First-principles data

orthorhombic YCd4 (space group Pmma)
functional: DFT-LDA
electronic density of states near the Fermi level (within about 0.2 eV): 0.481 states/eV per atom

rhombohedral Ga3AlN3P (space group R3m), -1.5% biaxial strain in the (0001) plane
functional: DFT (r2SCAN)
theoretical minimum direct band gap: 0.361 eV